Computed values

Task: estimate the r2SCAN on r2SCAN+rVV10 geometries result for the adsorbed product of the step O-H* + Si2Cl6 → O-Si(SiCl3)Cl2* + HCl (SiCl3 = trichlorosilyl) on amorphous InGaZnO4 with a surface OH density of 6.9 nm⁻² (at a coverage of 0.86/nm²) (remark: one small patch, and a learned potential made the glass; the surface is metastable, as it has a lower form; the product may have lower forms).
Answer: vacuum level (VL) shift due to the adsorbate, referenced to the adsorbate-free surface 0.37 eV

Task: estimate the r2SCAN+rVV10 result for a full inhibitor layer of aniline (bound by aniline → C6H6N* + H*, opening a bond of the surface) on dehydrated surface of amorphous SiO2 bearing strained, exposed Si centers and 1.4 free OH groups per square nanometer (lateral cell area 1.45 nm², 1.4 molecules per square nanometre) (remark: one more molecule would fit; one patch of a glass that a learned potential made; sensitive to the site; the layer with a gap isn't in its best packing; the slab has a lower form).
Answer: largest opening diameter after removal of the most weakly bound molecule 9.9 Å